r²SCAN gives In4ZnP4Se [R3m] (+2.4% (0001) biaxial strain, out-of-plane dimension fixed) a reciprocal of the direction-averaged inverse hole effective mass of 0.184 m0, a strain energy of 13.84 meV per atom and an average in-plane stress (tensile positive) of 3.520 GPa.
MACE-MPA-0 (machine-learned potential) predicts that TiCaAs2O8 [P-3] (remark: doubtful) has a min. optical phonon freq. at Γ (imag. as negative) of -107.2 1/cm.
MACE-MPA-0 (machine-learned potential) predicts that TaYN2 [P63/mmc] has a mean atomic volume of 12 A^3/atom.
GGA-PBEsol predicts that SrAg4Sn [F-43m] has a heat of formation of -0.3 eV per atom.